Computed values

When Y2Au3GaAl4 [P-4m2] is calculated with DFT (r2SCAN), the unscreened plasma energy of free electrons is 5.19 eV, the least unscreened plasma energy over polarisations is 4.01 eV, the lowest plasmon is 14.20 eV, the plasmonic quality −ε1/ε2 at 633 nm is 0.05, the sunlight absorbed by an opaque piece is 40 % and the daylight through a 10 nm film is 27 %.
When Zr<sub>2</sub>Ag<sub>3</sub>Al<sub>2</sub> [Cmmm, no. 65] is calculated with DFT (r2SCAN), the unscreened plasma energy of free electrons is 3.64 eV, the least unscreened plasma energy over polarisations is 2.52 eV, the lowest plasmon is 12.45 eV, the plasmonic quality −ε1/ε2 at 633 nm is 0.16, the sunlight absorbed by an opaque piece is 40 % and the daylight through a 10 nm film is 22 %.
We ran DFT (r2SCAN) on TiTaMnCo [P4mm, no. 99] and found that its unscreened plasma energy of free electrons is 4.14 eV, its least unscreened plasma energy over polarisations is 4.02 eV, its lowest plasmon is 17.06 eV, its sunlight absorbed by an opaque piece is 46 %, its daylight through a 10 nm film is 14 % and its width of hyperbolic range is 0.00 eV.
When LaSc2Au3 [P4/mmm] is calculated with DFT (r2SCAN), the unscreened plasma energy of free electrons is 4.79 eV, the least unscreened plasma energy over polarisations is 2.77 eV, the lowest plasmon is 11.88 eV, the plasmonic quality −ε1/ε2 at 633 nm is 0.34, the sunlight absorbed by an opaque piece is 39 % and the daylight through a 10 nm film is 37 %.
We ran DFT (r2SCAN) on Ti<sub>3</sub>GaAl<sub>2</sub> [Cmmm, no. 65] and found that its unscreened plasma energy of free electrons is 4.78 eV, its least unscreened plasma energy over polarisations is 4.06 eV, its lowest plasmon is 16.99 eV, its sunlight absorbed by an opaque piece is 45 %, its daylight through a 10 nm film is 27 % and its width of hyperbolic range is 0.00 eV.
We ran DFT (r2SCAN) on LaNb2Ru2 [I4/mmm] and found that its unscreened plasma energy of free electrons is 3.86 eV, its least unscreened plasma energy over polarisations is 3.25 eV, its lowest plasmon is 13.07 eV, its sunlight absorbed by an opaque piece is 44 %, its daylight through a 10 nm film is 20 % and its width of hyperbolic range is 0.00 eV.
We ran DFT (r2SCAN) on Ta3GaB2 [P63/mmc] and found that its unscreened plasma energy of free electrons is 3.37 eV, its least unscreened plasma energy over polarisations is 3.27 eV, its lowest plasmon is 20.91 eV, its sunlight absorbed by an opaque piece is 47 %, its daylight through a 10 nm film is 23 % and its width of hyperbolic range is 0.00 eV.
When Sr3Pd2Sn3 [Cmcm] is calculated with DFT (r2SCAN), the unscreened plasma energy of free electrons is 3.10 eV, the least unscreened plasma energy over polarisations is 2.54 eV, the lowest plasmon is 11.39 eV, the sunlight absorbed by an opaque piece is 48 %, the daylight through a 10 nm film is 33 % and the width of hyperbolic range is 0.00 eV.
We ran DFT (r2SCAN) on ordered YGa<sub>1.5</sub>Al<sub>0.5</sub> [Cm, no. 8] and found that its unscreened plasma energy of free electrons is 3.92 eV, its least unscreened plasma energy over polarisations is 3.58 eV, its lowest plasmon is 14.30 eV, its sunlight absorbed by an opaque piece is 44 %, its daylight through a 10 nm film is 20 % and its width of hyperbolic range is 0.00 eV.
When Mg<sub>5</sub>Pt<sub>10</sub>Si<sub>16</sub> [F-43m, no. 216] is calculated with DFT (r2SCAN), the unscreened plasma energy of free electrons is 1.62 eV, the lowest plasmon is 20.26 eV, the sunlight absorbed by an opaque piece is 53 %, the daylight through a 10 nm film is 25 % and the mean interband ε2 from 800 to 2500 nm is 15.
We ran DFT (r2SCAN) on hexagonal Co6TmGe6 [No. 191] and found that its unscreened plasma energy of free electrons is 2.27 eV, its lowest plasmon is 19.27 eV, its sunlight absorbed by an opaque piece is 47 %, its daylight through a 10 nm film is 27 % and its mean interband ε2 from 800 to 2500 nm is 43.
We ran DFT (r2SCAN) on LaCoGa [P2<sub>1</sub>/c, no. 14] and found that its unscreened plasma energy of free electrons is 2.08 eV, its least unscreened plasma energy over polarisations is 1.82 eV, its lowest plasmon is 13.14 eV, its sunlight absorbed by an opaque piece is 49 %, its daylight through a 10 nm film is 23 % and its width of hyperbolic range is 0.00 eV.